DFT results

Al2MnHf (P4/mmm) was studied in r2SCAN, where its Re ε_r at 633 nm wavelength equals -1.4 and its ε″(633 nm) equals 19.